Simulation summary

DFT-r2SCAN predicts that an additional boron atom in the amorphous Ti47N33O20 matrix (relaxed from the largest voids, mean over sites) (remark: a learned potential made the glass) has a Bader charge of B (at rest) of 0.55 e, a Bader volume of B (at rest) of 8.7 Å³, a magnetic moment of B (at rest) of 0 μB and a distance from B to its nearest atom (at rest) of 1.42 Å.

transition-state theory with Eckart tunneling on ωB97M-V//ωB97X-D3(BJ) predicts that Ru(OH)Cl3 + H2O → Ru(OH)2Cl2 + HCl (gas-phase protonolysis) (remark: this method missed its lab check on rates) has a log10 of the reaction probability per collision (100 °C, high-pressure limit) of -5.1, a log10 of the reaction probability per collision (200 °C, high-pressure limit) of -5.0, a log10 of the reaction probability per collision (300 °C, high-pressure limit) of -4.9 and a log10 of the reaction probability per collision (400 °C, high-pressure limit) of -4.8.